DFT results

* TiSi2O6 (C2), +1.2% uniaxial strain along [010]: DFT (LDA) (remark: doubtful) CBM effective mass 6.18 m₀
* Na2HfF6 (Immm): LDA+U CBM effective mass 3.85 m₀
* Au2GeS2Se2Sr (#18): mBEEF CBM effective mass 0.37 m₀
* tetragonal BiOBr (P4/nmm): PBEsol+D3(BJ) CBM effective mass 0.35 m₀
* CdZrSi2O7 (C2), -1.5% uniaxial strain along [100]: DFT (LDA) CBM effective mass 0.55 m₀
* Hf2SSe5Sn (#156), (0001) plane strained biaxially by -2%: MGGAC CBM effective mass 0.46 m₀
* KAu2P (I-42d): MGGAC CBM effective mass 0.20 m₀
* AlGaS2 (#8): r²SCAN+D3(BJ) (remark: doubtful) CBM effective mass 0.48 m₀
* C17H22B10 (#2), at p = 4 GPa: r²SCAN+D4 (remark: doubtful: the cell isn't fully relaxed) CBM effective mass 2.83 m₀
* Nb2Co2GaAs (I-42d): DFT-r2SCAN (remark: doubtful) CBM effective mass 1.37 m₀
* CdPb4S5 (#139), in the unit cell of CdPb4Se5: DFT (LDA) CBM effective mass 0.26 m₀
* vanadyl phosphate (#135): DFT-r2SCAN CBM effective mass 2.91 m₀